epsilon-Ag3Sn, Ga_i; r²SCAN; Ga binding energy (one added atom): -1.84 eV; volume occupied by a single inserted Ga atom: 30.7 Å^3; net cell magnetic moment change ΔM for one added Ga atom: 0.00 μ_B